DFT results

r²SCAN run on Cu₃K₃P₂ (space group R3̄m, no. 166) finished: calculated min. direct gap = 1.54 eV
HSE run on BaSbO₂Cl (space group Cmcm, no. 63) finished: calculated min. direct gap = 3.99 eV
HSE run on GaSiO3 (space group I41/a) finished: calculated min. direct gap = 4.39 eV
HSE run on As₂Te₂S (space group R3̄m, no. 166) finished: calculated min. direct gap = 1.07 eV, calculated band gap including spin-orbit coupling = 0.82 eV